compound, space group, system, expt., functional, remark, result
Hf3TiWC4, Cm, -, -, r2SCAN, -, mean atomic volume 12.7 Å³/atom
Tl3ScIn2Se6, "P-3m1, trigonal", -, -, r2SCAN+rVV10, -, net spin moment 0.00 μ_B/atom
PtTi9O20, "P21212, orthorhombic", -, -, r2SCAN, -, ΔE_f -3.04 eV per atom
Ir4Ga3Ge4, "R-3m, rhombohedral", -, -, r2SCAN, -, mean atomic volume 16.6 Å³/atom
MgZr3N4, Pm-3m, -, -, r2SCAN, -, ⟨γ⟩_Wulff 1.51 J/m²; largest {hkl} Wulff area fraction 100 %; equilibrium crystal shape (ECS) flatness 1; equilibrium crystal shape (ECS) elongation 1; ECS sphericity 0.81; formation energy of a 5-nanometer particle -1.649 eV per atom
Ti3Fe5Ge2, "R-3m, rhombohedral", "(01-15) surface plane, non-spin-polarized", -, r2SCAN, may be polar, surface energy σ 3.26 J/m²
ReOs2Ir, "Cmcm, orthorhombic", dilute Cu impurity, -, r2SCAN, -, dilute heat of solution of Cu 1.08 eV; Cu dissolution enthalpy under solute-saturated conditions 1.08 eV; Cu solute misfit volume ΔV -1.4 Å3; enthalpy of solution at saturation relative to that from the pure element 0.00 eV
Ni2B, "Fddd, orthorhombic", -, "Ni2B (tetragonal, I4/mcm): formation enthalpy = -63.8 kJ/mol (298 K)", r2SCAN, -, ΔE_f -0.26 eV per atom
YInS2, C2/m, (001) surface, -, r2SCAN+rVV10, -, valence band maximum below the vacuum level 5.59 eV
CuZn14Al9V8N32, "P1, triclinic", -, -, r2SCAN, -, mean atomic volume 11.1 Å³/atom
K3Y4Te8, "R-3m, rhombohedral", -, -, r2SCAN+rVV10, -, mean atomic volume 35.1 Å³/atom
Ag2CdGeSe4, "Pc, monoclinic", -, -, r2SCAN+rVV10, -, ΔE_f -0.35 eV per atom
BiO(NO3), "Aem2, orthorhombic", -, -, r2SCAN+rVV10, -, mean atomic volume 13.1 Å³/atom
LiPtSc6I12, "R-3, rhombohedral", -, -, r2SCAN+rVV10, -, mean atomic volume 32.5 Å³/atom
Li2Ni4O5, "P63mc, hexagonal", -, -, r2SCAN+U+rVV10, -, net spin moment 0.00 μ_B/atom
SrVN2, P4/nmm, -, -, r2SCAN+rVV10, -, largest local moment 0.63 μ_B; volume magnetization μ_0M 0.00 T; ferromagnetic stabilization energy relative to the lowest competing magnetic order -18 meV per magnetic atom